DFT results

## Ga₂SbSe in R-3m
r²SCAN results
formation enthalpy: -0.1 eV/atom

## CsInI2 in R-3m
LDA results
formation enthalpy: -1.3 eV/atom

## Pd₂CsH in Fd-3m
rSCAN results
remark: doubtful: it includes the strain energy of another functional's geometry
formation enthalpy: -0.2 eV/atom

## Al₃InP₂Sb₂ in P3m1
PET-OMat-S (machine-learned potential) results
formation enthalpy: -0.2 eV/atom

## GaRbGe in P6₃/mmc
rSCAN results
formation enthalpy: -0.2 eV/atom

## PdMoTi₂ in P4/mmm
LDA results
formation enthalpy: -0.5 eV/atom

## AgCuAu₂Sc₂ in I4/mmm
r²SCAN+SOC results
formation enthalpy: -0.6 eV/atom

## ScAgSe2 in R3m
optB88-vdW results
formation enthalpy: -1.1 eV/atom

## Al₃Ni₂Mn in P4/mmm
PBEsol results
formation enthalpy: -0.5 eV/atom

## LiK₂P in R3m
PBEsol results
formation enthalpy: -0.3 eV/atom

## Li2GeSe2Te in Imm2
GAM results
formation enthalpy: -0.6 eV/atom

## Ti₂CGe in R3m
PBEsol results
formation enthalpy: -0.9 eV/atom

## RbCl₂ in I4/mmm
PBEsol results
formation enthalpy: -1.4 eV/atom

## Ag₃AsSe₄ in P-43m
PET-OMAD-S (machine-learned potential) results
formation enthalpy: 0.0 eV/atom

## HfNbMo2N4 in P2/m
rMS-RPBEl results
remark: doubtful: it includes the strain energy of another functional's geometry
formation enthalpy: -0.7 eV/atom

## Tl₂PBi in I-42d
r²SCAN+SOC results
remark: doubtful: it includes the strain energy of another functional's geometry
formation enthalpy: 0.2 eV/atom

## PoTe₃Se₈ in P2/m
rVV10 results
formation enthalpy: 0.0 eV/atom

## RhFe₂V in I4/mmm
LDA results
remark: doubtful: it includes the strain energy of another functional's geometry
formation enthalpy: -0.2 eV/atom

## Mg₂SrBa₂Sb₄ in C2/m
PET-OMAD-S (machine-learned potential) results
formation enthalpy: -0.9 eV/atom

## NbTiSiC in P6₃mc
r²SCAN results
formation enthalpy: -0.8 eV/atom

## Co₂LaSiGe in I4mm
mBEEF results
remark: doubtful: it includes the strain energy of another functional's geometry
formation enthalpy: -0.6 eV/atom

## LiNa₂N₉ in C2/m
r²SCAN results
formation enthalpy: -0.1 eV/atom

## W₂TiO₈ in P-3m1
r²SCAN+D3(BJ) results
formation enthalpy: -2.5 eV/atom

## CdCa₂IBr₅ in Cm
SevenNet-l3i5+D3(BJ) (machine-learned potential) results
formation enthalpy: -1.8 eV/atom